Simulation summary

NaCaP in P6̄2m, (101̄1) slab by DFT (r2SCAN) (remark: may be polar) => surface energy 0.72 J/m2
PbBi₂O₆ in P4₂/mnm by hybrid DFT (HSE06) => calculated band gap 0.00 eV; vs measured: PbBi2O6 (PbSb2O6 type, P-31m): optical gap 1.92 eV (diffuse reflectance)
ordered Hg₀.₅Cd₀.₅Te in R3m, (112̄0) slab by DFT (r2SCAN) => ionization energy 5.27 eV
AgCuInGaTe₄ in I4̄ by AMSET without the carriers' screening of phonons (r2SCAN's bands fitted to HSE06's, with spin-orbit coupling) => mobility with 10¹⁹ holes per cm³ at 600 K by AMSET 59 cm²/(V s)